Computed values

Crystal	Space group	Case	Method	Remark	ΔH_f [eV per atom]	experiment
tetragonal SiS2	I-42d	-	DFT-PBEsol	-	-0.67	SiS2 (Ibam): formation enthalpy -250.6 kJ/mol (298 K)
Hf₂CSe	R3m	-	DFT-HSE06	-	-1.29	-
RbBrF	I4/mmm	-	DFT-r2SCAN	-	-2.03	-
ordered Hf₀.₅Zr₀.₅Ge₂	Amm2	1/1 superlattice	BLYP	doubtful: it includes the strain energy of another functional's geometry	-0.30	-
HfNbPt₂Si₂	Pmn2₁	-	GAM	doubtful: it includes the strain energy of another functional's geometry	-1.11	-
Nb₂Te₂S	C2/m	-	GAM	doubtful: it includes the strain energy of another functional's geometry	-0.24	-
K2AlInSb2	Cm	1 + 1 superlattice	PET-OMAD-S (machine-learned potential)	-	-0.33	-
BaSrCaMg	Pmm2	3 + 3 superlattice	MACE-MPA-0 (machine-learned potential)	-	-0.01	-
Ti₂FeIr	Fm-3m	-	DFT-PBEsol	-	-0.69	-
InGaSe₃	R3m	-	DFT-r2SCAN	doubtful: it includes the strain energy of another functional's geometry	-0.67	-
ordered RhSn₀.₅Si₀.₅S	P2₁	2/2 superlattice	vdW-DF-C09	doubtful: it includes the strain energy of another functional's geometry	-0.65	-
NaAgCdSe₂	P3m1	-	DFT-HSE06	-	-0.73	-
VCr₂	Fd-3m	-	DFT (LDA)	-	0.06	-
A15 Nb3Si	Pm-3n	-	DFT-HSE06	doubtful: it includes the strain energy of another functional's geometry	-0.47	-
SbRh₃	Pm-3m	-	DFT-r2SCAN	-	-0.27	-
Sr2CuO3	Immm	-	DFT-r2SCAN	-	-2.31	-
Cu₃Ni₃Sn₂	P-6m2	1/1 superlattice	DFT-PBEsol	-	-0.13	-
cubic calcium metasilicate perovskite	Pm-3m	-	SCAN	-	-3.16	CaSiO3 (phase not stated): formation enthalpy -3.283 eV/atom (298 K)
ordered InAs₀.₅P₀.₅	P4/mmm	1/1 superlattice	MACE-MPA-0 (machine-learned potential)	-	-0.01	-
Y₃PSbAs	P4/mmm	1/1 superlattice	DFT-PBEsol	-	-1.43	-
BaSrCoGe	Pm	2/2 superlattice	PET-OMat-S (machine-learned potential)	-	-0.22	-
InSnBi	P3m1	-	DFT (LDA)	-	0.06	-
Mg₂Zn₄S₄TeSe	Cm	-	WC	doubtful: it includes the strain energy of another functional's geometry	-0.92	-
Fe₂CoAl₄	I4/mmm	-	PET-OMat-S (machine-learned potential)	-	-0.37	-